DFT results

- NiAs-type ZrTe: DFT-r2SCAN density of states within about 0.2 eV of the Fermi energy 0.381 states/eV per atom, ab-plane unscreened plasma frequency 2.701 eV, direction-averaged ρλ 33.30 10⁻¹⁶ Ω m², basal-plane ρλ 34.11 10⁻¹⁶ Ω m², (ρλ)_c 31.80 10⁻¹⁶ Ω m²
- dhcp Ag, -3% biaxial strain in the (0001) plane: DFT-PBE density of states within about 0.2 eV of the Fermi energy 0.273 states/eV per atom, avg. Fermi velocity vF 13.92 10⁵ m/s, average in-plane normal stress (+ tensile, − compressive) -6.739 GPa
- HfZrCAs (No. 156): DFT-PBEsol ρ 9.378 g/cm3, average nearest-neighbor distance 2.422 angstrom, a 3.397 angstrom, length of lattice vector c 6.321 angstrom, ⟨d⟩ from the As site to its 6 NNs 2.744 angstrom
- ZrIn (P4/nmm): DFT-PBEsol density of states within about 0.2 eV of the Fermi energy 1.248 states/eV per atom, avg. Fermi velocity vF 3.182 10⁵ m/s, direction-averaged Drude plasma frequency 4.716 eV, ab-plane unscreened plasma frequency 5.061 eV, ħω_p,c 3.934 eV, direction-averaged ρλ 9.036 10⁻¹⁶ Ω m²